DFT results

HSE06-D3(BJ) gives the band of the torsion of SeH bonded to Hf (one mode per cell) at the reacting site after the step O-HfCl3* + H2Se → O-HfCl2(SeH)* + HCl (earlier: HfCl4 binds at O-H and loses Cl as HCl) on α-cristobalite SiO2(101) surface with 4.9 single silanol groups per nm² (1.6 nm² cell) (remark: not checked against measurements; the product may have lower forms; less sure, as it couples to atoms that were held) an IR intensity per cell with the field normal to the surface of 0.0 km/mol.